DFT results

hybrid DFT (HSE06) run on rhombohedral Cd₃ZnSe₃Te in R3m, neutral Vac_Te, 32-atom supercell, referenced to the pure elements finished: formation energy = 2.6 eV
vdW-DF3-opt1 run on In5GaSb6 in P2, neutral Sb vacancy (next to 4 In), 24-atom cell, from the pure elements (remark: doubtful: it includes the strain energy of another functional's geometry) finished: formation energy = 2.1 eV
DFT-PBEsol run on tetragonal YRuGa₅ in P4/mmm, neutral Heᵢ, 28-atom supercell, referenced to the pure elements finished: formation energy = 1.0 eV
hybrid DFT (HSE06) run on orthorhombic Nb₃W₃Mo₂ in Immm, neutral Nb_W (next to 4 Mo, 2 Nb and 2 W), 32-atom supercell, referenced to the pure elements (remark: doubtful: it includes the strain energy of another functional's geometry) finished: formation energy = 0.0 eV
vdW-DF2 run on Pt4S4Se3Te in Pm, neutral Pt vacancy (site 3 of 4), 24-atom cell, from the pure elements (remark: doubtful: it includes the strain energy of another functional's geometry) finished: formation energy = 1.6 eV
r2SCAN+D3(BJ)-ATM run on tetragonal Ti₂InGa in P4/mmm, neutral Oᵢ, 32-atom supercell, referenced to the pure elements finished: formation energy = -3.1 eV
hybrid DFT (HSE06) run on Zr2ZnSi in Amm2, neutral Zr vacancy (next to 3 Si and 4 Zn), 28-atom cell, from the pure elements (remark: doubtful: it includes the strain energy of another functional's geometry) finished: formation energy = 3.8 eV
DFT (r2SCAN) run on HfPd2In in P4/mmm, neutral Hf-on-Pd antisite, 32-atom cell, from the pure elements finished: formation energy = 1.5 eV